First-principles data

Crystal  System  Method  Remark  ¹⁷⁷Hf principal hyperfine coupling constant (smallest in magnitude) [MHz]  ¹⁷⁷Hf HFC principal value Aii (second largest in magnitude) [MHz]  Hafnium-177 hyperfine interaction tensor eigenvalue farthest from zero [MHz]
baddeleyite-type HfO2  Hf-site Ag, charge +2, spin 1/2, about C1 symmetry, nucleus: Hf with 7 O at 2.02 to 2.24 Å, 2.15 Å from the atom with the most spin  HSE06  the isotropic part lacks core polarization  -17.5  -18.7  -19.8